DFT results

We ran r2SCAN meta-GGA on KB3S5 [P1] (uniaxially strained by -2.4% along [010]) and found that its strain energy per atom is 5.276 meV per atom and its σ (uniaxial, tension positive) is -3.415 GPa.
We ran GGA-PBEsol on MgHgZn2Se4 [P-4m2] (-4.5% biaxial strain in the (001) plane) and found that its strain energy per atom is 19.85 meV per atom and its half-trace of the in-plane stress tensor (compression negative) is -2.974 GPa.
We ran PET-OMAD-S (machine-learned potential) on MgHfN2 [R-3m] (uniaxially strained by -1.5% along [0001]) and found that its strain energy per atom is 2.741 meV per atom and its σ (uniaxial, tension positive) is -5.260 GPa.
When Ba4SeTe3 [Pmmm] ((001) biaxial strain, ε = -2.4%) is calculated with DFT-LDA, the strain energy per atom is 10.84 meV per atom and the half-trace of the in-plane stress tensor (compression negative) is -1.814 GPa.
When AgCuIn2Te4 [I-42m] (+2% (001) biaxial strain, out-of-plane dimension fixed) is calculated with r2SCAN+D3(BJ), the strain energy per atom is 7.781 meV per atom and the half-trace of the in-plane stress tensor (compression negative) is 1.889 GPa.
We ran rev-vdW-DF2 on MgB2GeN4 [I-42m] (uniaxially strained by +1.2% along [100]) and found that its strain energy per atom is 0.836 meV per atom and its σ (uniaxial, tension positive) is 2.863 GPa.
When Ca6S5Se [C2/m] (-3% uniaxial strain along [100]) is calculated with r2SCAN meta-GGA, the strain energy per atom is 6.380 meV per atom and the σ (uniaxial, tension positive) is -2.867 GPa.
We ran GFN1-xTB (tight binding) on In5NP4 [R3m] (uniaxially strained by +1.5% along [0001]) and found that its strain energy per atom is 1.472 meV per atom and its σ (uniaxial, tension positive) is 1.289 GPa.
When Cd2MgHg2ZnS6 [Cm] ((001) biaxial strain, ε = -3%) is calculated with GGA-PBEsol, the strain energy per atom is 10.39 meV per atom and the half-trace of the in-plane stress tensor (compression negative) is -2.383 GPa.
We ran PET-OMAD-S (machine-learned potential) on TiAu4 [I4/m] (+2.4% (110) biaxial strain, out-of-plane dimension fixed) and found that its strain energy per atom is 19.84 meV per atom and its half-trace of the in-plane stress tensor (compression negative) is 7.529 GPa.
We ran optB88-vdW on ZrGeO4 [I41/amd] ((001) biaxial strain, ε = -0.5%) and found that its strain energy per atom is 0.624 meV per atom and its half-trace of the in-plane stress tensor (compression negative) is -1.688 GPa.
We ran PET-OMAD-S (machine-learned potential) on 15R-ZnS (uniaxial [1-100] strain of -4.5%, laterally clamped) and found that its strain energy per atom is 16.03 meV per atom and its σ (uniaxial, tension positive) is -5.975 GPa.
We ran non-SCC DFTB (tight binding) on c-BN (uniaxial [001] strain of +3.6%, laterally clamped) and found that its strain energy per atom is 15.61 meV per atom and its σ (uniaxial, tension positive) is 21.35 GPa.
We ran r2SCAN meta-GGA on CuInSSe [I212121] (uniaxially strained by -0.75% along [001]) and found that its strain energy per atom is 0.168 meV per atom and its σ (uniaxial, tension positive) is -0.316 GPa.
We ran GFN1-xTB (tight binding) on face-centered cubic Pd (uniaxially strained by -0.8% along [111]) and found that its strain energy per atom is 0.104 meV per atom and its σ (uniaxial, tension positive) is -0.482 GPa.
When Al2S2IBr [Cm] (applied [010]–[100] shear of +1.2%) is calculated with PET-OMat-S+D3(BJ) (machine-learned potential), the strain energy per atom is 0.117 meV per atom and the shear stress σs is 0.110 GPa.
When 8H-SiC [P63mc] (uniaxially strained by +3% along [1-100]) is calculated with PET-OMAD-S (machine-learned potential), the strain energy per atom is 12.37 meV per atom and the σ (uniaxial, tension positive) is 12.69 GPa.
When BaSr3O4 [Pm-3m] (+2% (001) biaxial strain, out-of-plane dimension fixed) is calculated with SevenNet-0 (machine-learned potential), the strain energy per atom is 8.018 meV per atom and the half-trace of the in-plane stress tensor (compression negative) is 3.197 GPa.
We ran r2SCAN meta-GGA on SrSnO3 [Imma] (applied [001]–[100] shear of +6.75%) and found that its strain energy per atom is 10.58 meV per atom and its shear stress σs is 4.174 GPa.
We ran DFT-LDA on SnGe3Si6 [R3m] (+2.4% (0001) biaxial strain, out-of-plane dimension fixed) and found that its strain energy per atom is 14.38 meV per atom and its half-trace of the in-plane stress tensor (compression negative) is 4.172 GPa.
We ran rVV10 on As4S3O [P1] (+3% (001) biaxial strain, out-of-plane dimension fixed) and found that its strain energy per atom is 10.34 meV per atom and its half-trace of the in-plane stress tensor (compression negative) is 2.234 GPa.
When Be2Zn3Se4Te [R3m] ((11-20) biaxial strain, ε = -2%) is calculated with SevenNet-0+D3(BJ) (machine-learned potential), the strain energy per atom is 5.744 meV per atom and the half-trace of the in-plane stress tensor (compression negative) is -2.149 GPa.
When Ge3Si5 [R3m] (-0.8% uniaxial strain along [0001]) is calculated with PET-OMAD-S (machine-learned potential), the strain energy per atom is 0.612 meV per atom and the σ (uniaxial, tension positive) is -1.150 GPa.
We ran PBEsol+D3(BJ) on Ga2AlP2As [P3m1] ((0001) biaxial strain, ε = +2.4%) and found that its strain energy per atom is 13.38 meV per atom and its half-trace of the in-plane stress tensor (compression negative) is 4.137 GPa.
We ran r2SCAN+D3(BJ) on Sr2TeBr2 [R-3m] (uniaxial [0001] strain of +2.25%, laterally clamped) and found that its strain energy per atom is 0.994 meV per atom and its σ (uniaxial, tension positive) is 0.359 GPa.
When Na2PtSe2 [Cmc21] (-1.2% uniaxial strain along [010]) is calculated with GGA-PBEsol, the strain energy per atom is 0.369 meV per atom and the σ (uniaxial, tension positive) is -0.451 GPa.
When MnAu2Ga [Fm-3m] (uniaxial [110] strain of +2.4%, laterally clamped) is calculated with MACE-MPA-0 (machine-learned potential), the strain energy per atom is 4.358 meV per atom and the σ (uniaxial, tension positive) is 3.329 GPa.
When Ag8SF6 [R-3] ((10-10) biaxial strain, ε = +0.5%) is calculated with GGA-PBEsol, the strain energy per atom is 0.081 meV per atom and the half-trace of the in-plane stress tensor (compression negative) is 0.166 GPa.
When SrCuSeF [P4/nmm] (uniaxially strained by -2% along [110]) is calculated with GGA-PBEsol, the strain energy per atom is 1.542 meV per atom and the σ (uniaxial, tension positive) is -1.424 GPa.
We ran GGA-PBEsol on B20 RuGe (uniaxially strained by -1% along [110]) and found that its strain energy per atom is 1.097 meV per atom and its σ (uniaxial, tension positive) is -2.512 GPa.
When WC-type TaN ((10-10) biaxial strain, ε = -0.75%) is calculated with HSE06 hybrid DFT, the strain energy per atom is 3.323 meV per atom and the half-trace of the in-plane stress tensor (compression negative) is -6.654 GPa.
When InGaAsP [P-4m2] (uniaxially strained by -0.75% along [001]) is calculated with r2SCAN meta-GGA, the strain energy per atom is 0.313 meV per atom and the σ (uniaxial, tension positive) is -0.548 GPa.